r2SCAN run on Rb2Cr2UO10 in P-1 finished: B/G = 2.00, speed of longitudinal sound waves = 2.76 km/s, shear wave velocity = 1.51 km/s, average speed of sound = 1.69 km/s, Debye temperature = 192 K, κ_ph,min = 0.47 W m-1 K-1
r²SCAN+rVV10 run on BaCa3Te4 in P63/mmc finished: B/G = 1.63, speed of longitudinal sound waves = 3.90 km/s, shear wave velocity = 2.26 km/s, average speed of sound = 2.51 km/s, Debye temperature = 230 K, κ_ph,min = 0.44 W m-1 K-1
r2SCAN run on Gd2NCl3 in Pbcn finished: B/G = 2.30, speed of longitudinal sound waves = 4.33 km/s, shear wave velocity = 2.27 km/s, average speed of sound = 2.54 km/s, Debye temperature = 267 K, κ_ph,min = 0.62 W m-1 K-1
r2SCAN run on Sc4CoIr2 in R-3m (remark: metallic, and in good metals electrons carry most of the heat) finished: B/G = 2.46, speed of longitudinal sound waves = 4.72 km/s, shear wave velocity = 2.43 km/s, average speed of sound = 2.72 km/s, Debye temperature = 307 K, κ_ph,min = 0.77 W m-1 K-1